Computed values

According to PET-OMAD-S (machine-learned potential), CaMgAgGa (space group F-43m) has a volume per atom of 20.7 Å³ per atom.
At the SevenNet-0 (machine-learned potential) level, Cu3Ge (space group Pm-3m) shows a ΔHf of -0.01 eV atom⁻¹.